1. SrBi2O6 in P-31m, No. 162: r2SCAN+rVV10 ΔH_f -1.55 eV atom⁻¹
2. TiFeBe2 in Fm-3m, No. 225: r²SCAN V/N 10.9 Å³/atom